We ran HSE06 on the (010) surface of RuPSe in P21/c (11.8 Å film) and found that its theoretical Eg^dir is 0.890 eV.
When the (11-20) face of Pb2SnSSe2 in No. 164 (6.3 Å thick layer) is calculated with r2SCAN, the vacuum work function is 4.01 eV.
When a lead dopant on a magnesium site (Pb_Mg) (7-fold site) in Mg4PdZn2 in No. 166 (1-in-16 replacement) is calculated with r2SCAN+rVV10, the DOS within ~0.4 eV of EF is 0.314 states/eV per atom.
When a chromium dopant on a manganese site (Cr_Mn) in KMnCO3F in No. 188 (1-in-6 replacement) is calculated with PBEsol (remark: not the ground state), the theoretical largest spacing between adjacent energy levels near the Fermi level is 1.027 eV and the theoretical energy separation between the highest filled and lowest empty states is 1.027 eV.